Calculated properties

A strontium-for-germanium substitution (Sr_Ge) in orthorhombic GeSe was studied in r2SCAN+rVV10, where its Bader charge of the Sr atom (defect charge 0) equals 1.47 e.